Calculated properties

Crystal	Symmetry	Method	Result
BeMg9	Pmmn	DFT-r2SCAN	elastic shear modulus 18 GPa; Young's modulus 47 GPa
Al2Ge2La (01-13)	P-3m1	DFT-r2SCAN	vacuum work function 4.04 eV